Calculated properties

According to r2SCAN, an O atom (bonded to 1 In and 2 Ga; 3.09 Å from the defect) at an O vacancy holding one H (charge -1; as H on metal; the missing O was bonded to 1 Ga and 3 Zn; nearest metals Ga at 1.7 Å, Zn at 1.8 Å, Zn at 2.1 Å, Ga at 3.7 Å and In at 3.7 Å) in a-InGaZnO₄ at a low density of 4.75 g/cm³ (remark: such values missed their lab check; a learned potential made the glass; it may ionize in a larger cell; metals trap two of the electrons, and in HSE06 such forms are almost never as stable as charge +1) has a C_Q(¹⁷O) of 4.54 MHz and an asymmetry parameter of the nuclear quadrupole interaction of 0.38.